{"compound": "alpha-Hg", "space_group": "R-3m", "method": "r2SCAN+rVV10", "calculated density [g/cm³]": 13.37, "cohesive energy Ec [eV per atom]": 0.74, "DOS at EF [per eV per atom]": 0.293, "experimental value": "density = 14.2 g/cm³ (solid, solid), cohesive energy = 62 kJ/mol, or 0.643 eV per atom (solid)"}
{"compound": "BaSiN2", "space_group": "Cmce", "method": "r2SCAN+rVV10", "ΔEf [eV per atom]": -1.45}
{"compound": "VMnAu2", "space_group": "P4mm", "method": "r²SCAN", "rigidity modulus [GPa]": 46, "elastic modulus (E) [GPa]": 124}
{"compound": "Ni2As", "space_group": "Cmc21", "method": "r²SCAN", "average volume per atom [Å³ per atom]": 12.2}
{"compound": "Y17MnGa5HfO36", "space_group": "Cm", "method": "HSE", "calculated E_gap [eV]": 4.06}
{"compound": "HfSe2I2", "space_group": "C2/m", "system": "(001) surface", "method": "r2SCAN+rVV10", "E_vac − E_VBM [eV]": 5.93}
{"compound": "MoCr2C2", "space_group": "Pnma", "method": "r²SCAN", "net magnetic moment μ [μB/atom]": 0.00}
{"compound": "Zn2Al2Se5", "space_group": "P21", "method": "HSEsol", "calculated smallest valence-to-conduction band separation at the same k-point [eV]": 2.88, "calculated density [g/cm³]": 4.56, "signed distance to the hull of all other phases (positive above) [meV atom⁻¹]": 54}
{"compound": "rhombohedral Y2Co17", "method": "r²SCAN", "calculated density [g/cm³]": 8.21, "signed distance to the hull of all other phases (positive above) [meV atom⁻¹]": 0, "cohesive energy Ec [eV per atom]": 4.71, "DOS at EF [per eV per atom]": 0.92, "experimental value": "Y2Co17 (Th2Ni17 type, P63/mmc): density = 8.003 g/cm³ (X-ray density)"}
{"compound": "BaZnO2", "space_group": "P3121", "method": "r²SCAN", "self-trapping energy for holes [eV]": 0.28, "position of the hole polaron level relative to the valence band edge [eV]": 0.82}
{"compound": "La2Y5Hf6N15(001) slab", "space_group": "Cm", "method": "r²SCAN", "remark": "may be polar", "surface formation energy [J m-2]": 1.49}
{"compound": "LaIrIn(11-21) slab", "space_group": "P-62m", "method": "r²SCAN", "r2SCAN energy change on adsorption of CH4 without dissociation [eV]": -0.16}
{"compound": "TmLu3Al8", "space_group": "P3m1", "method": "r²SCAN", "average volume per atom [Å³ per atom]": 19.1}
{"compound": "IrTaO4", "space_group": "I41md", "system": "start: r²SCAN", "method": "GW (G0W0 from r2SCAN)", "calculated E_gap [eV]": 2.30}
{"compound": "Ni3GeV4O16", "space_group": "P2/m", "method": "r2SCAN+U", "remark": "the magnetic order is undecided", "largest atom-resolved magnetic moment [μ_B]": 1.69, "spontaneous magnetization [T]": 0.00, "lowest energy among non-FM spin configurations, referenced to FM [meV per magnetic atom]": -1}
{"compound": "Y2CClF", "space_group": "P3m1", "method": "r2SCAN+rVV10", "average volume per atom [Å³ per atom]": 17.9}
{"compound": "In2Si2O7", "space_group": "C2/m", "method": "r2SCAN+rVV10", "calculated density [g/cm³]": 5.05, "signed distance to the hull of all other phases (positive above) [meV atom⁻¹]": -27, "cohesive energy Ec [eV per atom]": 5.73, "experimental value": "density = 5112 kg/m³"}
{"compound": "C54 TiGe2(311) slab", "space_group": "Fddd", "method": "r2SCAN+rVV10", "work function [eV]": 4.37}
{"compound": "Pt3Pb2", "space_group": "Pnma", "method": "r²SCAN", "rigidity modulus [GPa]": 21, "elastic modulus (E) [GPa]": 60}
{"compound": "AcZr2N3", "space_group": "P63mc", "method": "r²SCAN", "net magnetic moment μ [μB/atom]": 0.00}
{"compound": "CsScHf3N5", "space_group": "R3m", "method": "r2SCAN+rVV10", "B0 [GPa]": 169}
{"compound": "Ba2In2O5", "space_group": "Pnma", "method": "r2SCAN+U", "B0 [GPa]": 103}
{"compound": "Li3Ba4ZrSi4", "space_group": "P-42m", "method": "r2SCAN+rVV10", "B0 [GPa]": 34}
{"compound": "SrSc8As4Se6", "space_group": "P2/m", "method": "r²SCAN", "rigidity modulus [GPa]": 44, "elastic modulus (E) [GPa]": 107}